Sb/N co-substituted rutile TiO₂ (2 Ti-site Sb and 2 O-site N per 8 f.u.), most stable configuration found, fully relaxed cell, monoclinic Cm, parent rutile axes with a ≤ b, monodomain, constant strain, T = 0 K by GGA-PBEsol (remark: the same calculation in r2SCAN+rVV10 missed its lab check; functionals disagree on whether it's polar; seems to include a switch that may be irreversible; the cell is polar, so this may be a frozen ferroelectric's response; undoped rutile TiO2 comes out much too soft) -> dielectric constant along b between fields of ±1 MV/cm 189, field-induced polarization at 1 MV/cm along the b axis, for the stiffer field polarity 10.26 μC/cm², stored energy density ∫E dP from 0 to 1 MV/cm along b, on the stiffer side of the P–E curve 4.36 J/cm³, induced polarisation along the b axis at 1 MV/cm (softer polarity) 22.99 μC/cm², stored energy density at 1 MV/cm along the b axis for the softer field polarity 5.59 J/cm³
perovskite phase of CaTiO₃, (001) film clamped to the lattice of LaNiO3, space group P21/m, pseudocubic axes a ≤ b, single domain at 0 K and fixed strain by r²SCAN+rVV10 with PBEsol's Born charges and ε∞ (remark: this method missed its lab check; r2SCAN+rVV10 overestimates undoped CaTiO3's permittivity) -> cross-plane relative permittivity εr from the D–E chord between ±1 MV/cm 192, change in out-of-plane polarization from 0 to 1 MV/cm 16.94 μC/cm², energy stored per unit volume at a through-thickness field of 1 MV/cm 5.72 J/cm³
(111)-oriented SrTiO₃/SrSnO₃ perovskite superlattice, 2 and 2 cation planes in turn, stress-free, space group Pc, pseudocubic axes a ≤ b ≤ c, single domain at 0 K and fixed strain by r²SCAN+rVV10 with PBEsol's Born charges and ε∞ (remark: this method missed its lab check; omits the quantum motion that keeps real SrTiO3 non-polar) -> relative permittivity perpendicular to the layers, evaluated between ±1 MV/cm 32.1, polarization induced by 1 MV/cm (normal to the layers, in the stiffer sense) 2.74 μC/cm², energy density stored at 1 MV/cm (normal to the layers, in the stiffer sense) 1.37 J/cm³, polarization induced by 1 MV/cm (normal to the layers, in the softer sense) 2.77 μC/cm², energy density stored at 1 MV/cm (normal to the layers, in the softer sense) 1.39 J/cm³
anatase TiO₂ supercell of 12 formula units with 2 Zn and 4 Ta substituting for Ti, most stable of the configurations tested, unstressed P1̄ structure, axes as in ideal anatase with a ≤ b, single-domain constant-strain values at 0 K by DFT-LDA (remark: the same calculation in r2SCAN+rVV10 missed its lab check) -> εr along a between E = −1 and +1 MV/cm 37.0, ΔPa at E = 1 MV/cm 3.19 μC/cm², dielectric energy density under a field of 1 MV/cm applied along a 1.59 J/cm³